DFT results

At the RPBE//rev-vdW-DF2 level, the Al[N(CH₃)₂]2Cl adsorbate on the Al-terminated NiAl(100) slab (remark: the same calculation in rev-vdW-DF2 missed its lab check on binding energies) shows a harmonic free energy of adsorption at 10 Pa and 200 °C of -0.38 eV, a harmonic free energy of adsorption at 10 Pa and 300 °C of -0.05 eV and a harmonic free energy of adsorption at 10 Pa and 400 °C of 0.27 eV.

At the rev-vdW-DF2 level, H₂O₂ adsorbed on the Co(0001) surface (remark: this method missed its lab check on binding energies; some starts fell apart, so it may be short-lived) shows a harmonic free energy of adsorption at 10 Pa and 200 °C of 0.52 eV, a harmonic free energy of adsorption at 10 Pa and 300 °C of 0.74 eV and a harmonic free energy of adsorption at 10 Pa and 400 °C of 0.96 eV.

According to rev-vdW-DF2, AlCl2I adsorbed on Al-terminated Ni2Al3(10-11) (remark: this method missed its lab check on binding energies) has a harmonic free energy of adsorption at 10 Pa and 200 °C of -1.39 eV, a harmonic free energy of adsorption at 10 Pa and 300 °C of -1.13 eV and a harmonic free energy of adsorption at 10 Pa and 400 °C of -0.87 eV.

According to r²SCAN+rVV10//rev-vdW-DF2, CH₃I on the Al/Cu-terminated η2-CuAl(001) surface, with a the longest and b the shortest cell axis (remark: the same calculation in rev-vdW-DF2 missed its lab check on binding energies) has a harmonic free energy of adsorption at 10 Pa and 200 °C of 0.46 eV, a harmonic free energy of adsorption at 10 Pa and 300 °C of 0.68 eV and a harmonic free energy of adsorption at 10 Pa and 400 °C of 0.89 eV.

At the rev-vdW-DF2 level, Al(CH3CH(CH2)CH3)2(dmap) adsorbed on Al/Cu-terminated θ-CuAl2(101) (dmap: 1-dimethylamino-2-propoxide) (remark: this method missed its lab check on binding energies) shows a harmonic free energy of adsorption at 10 Pa and 200 °C of -0.17 eV, a harmonic free energy of adsorption at 10 Pa and 300 °C of 0.13 eV and a harmonic free energy of adsorption at 10 Pa and 400 °C of 0.43 eV.

At the optB88-vdW//rev-vdW-DF2 level, SiF₄ adsorbed on the Ir(100) surface (remark: the same calculation in rev-vdW-DF2 missed its lab check on binding energies) shows a harmonic free energy of adsorption at 10 Pa and 200 °C of 0.78 eV, a harmonic free energy of adsorption at 10 Pa and 300 °C of 0.99 eV and a harmonic free energy of adsorption at 10 Pa and 400 °C of 1.20 eV.

At the rev-vdW-DF2 level, cyclo[CH₂CH₂CH₂CH₂CH₂] on ZrAl₃(110) (D0₂₃ phase), Al-terminated (remark: this method missed its lab check on binding energies) shows a harmonic free energy of adsorption at 10 Pa and 200 °C of 0.73 eV, a harmonic free energy of adsorption at 10 Pa and 300 °C of 0.95 eV and a harmonic free energy of adsorption at 10 Pa and 400 °C of 1.17 eV.

According to RPBE//rev-vdW-DF2, adsorbed SiH₄ on the silicon-terminated (210) surface of HfSi (indexed with b < c < a) (remark: the same calculation in rev-vdW-DF2 missed its lab check on binding energies) has a harmonic free energy of adsorption at 10 Pa and 200 °C of 0.60 eV, a harmonic free energy of adsorption at 10 Pa and 300 °C of 0.84 eV and a harmonic free energy of adsorption at 10 Pa and 400 °C of 1.07 eV.

At the RPBE//rev-vdW-DF2 level, SiF₂I₂ on (110)-oriented tetragonal MoSi₂ with a mixed Mo/Si terminating layer (remark: the same calculation in rev-vdW-DF2 missed its lab check on binding energies) shows a harmonic free energy of adsorption at 10 Pa and 200 °C of 0.56 eV, a harmonic free energy of adsorption at 10 Pa and 300 °C of 0.83 eV and a harmonic free energy of adsorption at 10 Pa and 400 °C of 1.09 eV.

At the optB88-vdW//rev-vdW-DF2 level, SiBr2I2 adsorbed on Si-terminated Mo5Si3(110) (remark: the same calculation in rev-vdW-DF2 missed its lab check on binding energies) shows a harmonic free energy of adsorption at 10 Pa and 200 °C of -1.04 eV, a harmonic free energy of adsorption at 10 Pa and 300 °C of -0.76 eV and a harmonic free energy of adsorption at 10 Pa and 400 °C of -0.48 eV.

According to r²SCAN+rVV10//rev-vdW-DF2, MoH2Cp2 adsorbed on Mo(110) (remark: the same calculation in rev-vdW-DF2 missed its lab check on binding energies; an adsorbate's ring lies on the surface, and has nearly left its metal; some starts fell apart, so it may be short-lived) has a harmonic free energy of adsorption at 10 Pa and 200 °C of -3.82 eV, a harmonic free energy of adsorption at 10 Pa and 300 °C of -3.53 eV and a harmonic free energy of adsorption at 10 Pa and 400 °C of -3.26 eV.

At the rev-vdW-DF2 level, Ru(tmm)(CO)3 adsorbed on Al/Ru-terminated RuAl(110) (tmm: trimethylenemethane) (remark: this method missed its lab check on binding energies; a pose with a barely broken bond is lower; some starts fell apart, so it may be short-lived) shows a harmonic free energy of adsorption at 10 Pa and 200 °C of -1.64 eV, a harmonic free energy of adsorption at 10 Pa and 300 °C of -1.33 eV and a harmonic free energy of adsorption at 10 Pa and 400 °C of -1.03 eV.